Calculated properties

| Formula | Symmetry | System | Theory | Remark | Result |
|---|---|---|---|---|---|
| ZrWSe2Te2 | P3m1 | Sb substituting for Zr, 1 in 4 | GGA-PBE | - | electronic density of states near the Fermi level (within about 0.4 eV) 0.374 states/eV per atom |
| trigonal Co₂NiSi₆ | P3̄m1 | As-for-Si substitution (next to 4 Co), 4.17% As-doped | GGA-PBE | doubtful | electronic density of states near the Fermi level (within about 0.4 eV) 0.222 states/eV per atom |
| Pt2CdSn | P-6m2 | neutral Sn-on-Cd antisite, 32-atom cell | GGA-PBE | - | electronic density of states near the Fermi level (within about 0.4 eV) 0.362 states/eV per atom |
| HfSe₂SnTe₂ | - | free-standing 2D crystal | LDA | - | electronic density of states near the Fermi level (within about 0.4 eV) 0.312 states/eV per atom |
| trigonal ordered NbSe₁.₇₅Te₀.₂₅ | P3m1 | - | PBE+D3(BJ) | doubtful | electronic density of states near the Fermi level (within about 0.4 eV) 0.738 states/eV per atom |
| cubic CoNi₃Si₈ | Pm3̄m | neutral missing Si atom, 24-site supercell | GGA-PBEsol | - | electronic density of states near the Fermi level (within about 0.4 eV) 0.260 states/eV per atom |
| hexagonal AlB₆Mg₂ | P6/mmm | neutral N interstitial, 36-site supercell | RPBE | - | electronic density of states near the Fermi level (within about 0.4 eV) 0.143 states/eV per atom |
| YRu3AlSi | P-6m2 | neutral Ru-on-Al antisite, 36-atom cell | GGA-PBEsol | - | electronic density of states near the Fermi level (within about 0.4 eV) 0.934 states/eV per atom |
| monoclinic GaTe₄V | P2/m | - | LDA | - | electronic density of states near the Fermi level (within about 0.4 eV) 0.700 states/eV per atom; max. atomic spin moment ms 0.000 μB |
| tetragonal FeLiP | P4/nmm | As-for-P substitution, site fraction 1/8 | LDA | doubtful | electronic density of states near the Fermi level (within about 0.4 eV) 0.494 states/eV per atom |
| rhombohedral Cr₂N₅Ti₂Zr | R3m | - | GGA-PBEsol | - | electronic density of states near the Fermi level (within about 0.4 eV) 0.465 states/eV per atom; spin polarization near the Fermi level 18.72 %; max. atomic spin moment ms 1.969 μB |
| tetragonal Co₂NiS₄ | I4₁/amd | Si-for-Co substitution, site fraction 1/8 | RPBE | - | electronic density of states near the Fermi level (within about 0.4 eV) 0.575 states/eV per atom |
| cubic Al₄CoNi₃ | Im3̄m | - | GGA-PBE | - | electronic density of states near the Fermi level (within about 0.4 eV) 0.481 states/eV per atom; spin polarization near the Fermi level -13.46 %; max. atomic spin moment ms 0.809 μB |
| rhombohedral GaLiTe₂ | R3m | Ti-for-Ga substitution, site fraction 1/7 | GGA-PBEsol | - | electronic density of states near the Fermi level (within about 0.4 eV) 0.175 states/eV per atom; spin polarization near the Fermi level 37.01 %; net spin magnetisation per cell 0.905 μB; max. atomic spin moment ms 0.494 μB |
| ZrTa2Nb3N6 | Amm2 | O substituting for N (next to 3 Nb, 2 Ta and 1 Zr), 8.33% O | GGA-PBEsol | - | electronic density of states near the Fermi level (within about 0.4 eV) 0.250 states/eV per atom |
| tetragonal Ge₂Ni₂PdV | P4mm | - | MS2 | - | electronic density of states near the Fermi level (within about 0.4 eV) 0.760 states/eV per atom |